hybrid DFT (HSE06) run on diamond-cubic Ge (Fd-3m), Sb on Ge's site next to a vacancy of Ge, at the measured lattice, charge 0, spin 1/2, about Cs symmetry, nucleus: Ge with 4 Ge at 2.45 to 2.47 Å, 2.47 Å from the atom with the most spin (remark: the isotropic part lacks core polarization) finished: principal ⁷³Ge hyperfine value (smallest in size) = -4.33 MHz, principal ⁷³Ge hyperfine value (middle in size) = -5.23 MHz, principal ⁷³Ge hyperfine value (largest in size) = -11.3 MHz